Simulation summary

Formula & Symmetry & Case & Functional & Remark & Result & measured \\
\hline
PdPt$_3$ & Pm$\bar{3}$m & cadmium on the palladium site, Cd doping level: 25% & GGA-PBEsol & doubtful & density of states within about 0.4 eV of the Fermi energy 1.302 states/eV per atom & - \\
GaS & - & neutral S-on-Ga antisite in a sheet, 36-atom cell & LDA & doubtful & net spin magnetic moment per cell 1 μ_B & - \\
Cu2InAlO4 & C2/m & Pd substituting for Cu, 12.5% Pd & GGA-PBE & - & calculated largest energy gap near the Fermi level 0.208 eV; calculated occupied-unoccupied gap 0.000 eV & - \\
In$_2$AlBP$_4$ & Cm & - & PET-MAD-S 1.6+D3(BJ) (machine-learned potential) & - & enthalpy of formation -0.22 eV per atom & - \\
(1 0 0) PtRu$_2$GaAl$_2$ surface & Cmmm & film thickness 6.4 Å & GGA-PBEsol & - & density of states at the Fermi level 0.695 states/eV per atom & - \\
ThB$_6$ (thorium hexaboride) & Pm$\bar{3}$m & (3 1 1) slab, film thickness 4.9 Å & r²SCAN & - & density of states within about 0.2 eV of the Fermi energy 0.243 states/eV per atom & - \\
TiAu & - & slab cut parallel to the (110) plane, thickness t ≈ 7 Å & GGA-PBEsol & - & electron work function 4.14 eV & - \\
ZrO2 & P42/nmc & (100) surface, 8.9 Å film & PET-OMat-S (machine-learned potential) & - & surface formation energy 1.35 J m⁻² & ZrO2 (tetragonal, P42/nmc): mean surface energy = 0.9 J/m² (nanostructure, surface enthalpy, nanocrystalline samples, area from XRD crystallite size, oxide melt solution calorimetry) \\
ZnIn2Se4 & I-4 & - & PET-OMat-S+D3(BJ) (machine-learned potential) & - & bulk modulus B$_0$ 34 GPa & - \\
Ruddlesden-Popper Ba2ZrO4 & I4/mmm & Sb substituting for Zr, 1 in 5 & GGA-PBEsol & - & ΔE$_{sub}$ 6.91 eV & - \\
(11$\bar{2}$0) ordered Cd$_{0.5}$Hg$_{0.5}$S surface & R3m & film thickness 8.4 Å & GGA-PBE & - & mean NN distance 2.505 Å; film thickness (nucleus to nucleus) 6.766 Å; minimum nearest-neighbour distance 2.492 Å & - \\
ordered Hf$_{0.375}$Zr$_{0.125}$Ti$_{0.5}$Si & Pm & neutral titanium vacancy (site 1 of 4), 32-atom supercell & GGA-PBEsol & - & mean outward relaxation of the nearest neighbours around the defect -0.070 Å; largest displacement of a host atom 0.111 Å & - \\
coesite (silica) & - & neutral oxygen vacancy (site 3 of 5), 24-atom supercell & GGA-PBE & - & calculated largest energy gap near the Fermi level 4.345 eV; calculated occupied-unoccupied gap 4.345 eV & undoped SiO2 (phase not stated): band gap = 9.0 eV (300 K) \\
(11$\bar{2}$0) PbCdSeTe surface & R3m & film thickness 4.4 Å & LDA & - & calculated E$_g$^dir 2.129 eV & - \\
ordered In$_{0.5}$Ga$_{0.25}$Al$_{0.25}$Sb & P3m1 & - & GGA-PBEsol & - & enthalpy of formation -0.06 eV per atom & - \\
Cu$_2$WP$_2$Cl$_2$ & - & tantalum on the tungsten site in a sheet, 1 out of 4 & GGA-PBE & doubtful & IP 4.49 eV & - \\
GaAl3 & C2/m & - & GGA-PBE & - & density of states within about 0.2 eV of the Fermi energy 0.409 states/eV per atom & - \\
Ca$_2$TiSnO$_6$ & R3 & - & WC & doubtful: it includes the strain energy of another functional's geometry & enthalpy of mixing ΔH$_{mix}$ from the R$\bar{3}$ end members CaTiO$_3$ and CaSnO$_3$ 26.94 meV atom⁻¹ & - \\
CsKNa2 & P4/mmm & - & MACE-MPA-0 (machine-learned potential) & - & enthalpy of formation 0.03 eV per atom & - \\
ordered W$_{0.75}$Mo$_{0.25}$Se$_{1.5}$Te$_{0.5}$ & P3m1 & chlorine on the tellurium site (site 2 of 2), 1 out of 8 & MACE-MPA-0+D3(BJ) (machine-learned potential) & - & ΔE$_{sub}$ -1.11 eV & - \\
ordered Cd$_{0.5}$Hg$_{0.25}$Zn$_{0.25}$S$_{0.5}$Se$_{0.5}$ & Aem2 & - & r²SCAN & - & theoretical density 5.768 g/cm³; mean NN distance 2.488 Å; unit-cell parameter a 8.382 Å; lattice constant b 8.270 Å; c-axis lattice parameter 11.84 Å; average distance d$_{avg}$ from Cd to the 4 nearest atoms 2.594 Å & - \\
(11$\bar{2}$0) TaNbCP surface & P$\bar{6}$m2 & film thickness 4.0 Å & GGA-PBE & - & film thickness (nucleus to nucleus) 3.777 Å & - \\
(11$\bar{2}$0) Si$_2$CGe surface & P3m1 & film thickness 8.5 Å & GGA-PBE & - & electron work function 4.25 eV & - \\
CrNbSe$_4$ & Pmn2$_1$ & nanosheet, 1 monolayer & WC & doubtful: it includes the strain energy of another functional's geometry & enthalpy of formation -0.64 eV per atom & - \\